Computed values

crystal & space group & case & functional & result \\
\hline
(100) BaGa$_{4}$ surface & I4/mmm, #139 & d$_{slab}$ = 6.8 Å & r²SCAN & γ$_{surf}$ 0.77 J/m2 \\
LaAs$_{2}$ & P2$_{1}$/c, #14 & - & HSE & computed band gap 0.44 eV \\